Calculated properties

Crystal & Space group & Theory & Computed smallest direct gap [eV] \\
\hline
W3Mo2S6Se4 & Cm, No. 8 & r2SCAN+D3(BJ) & 1.708 \\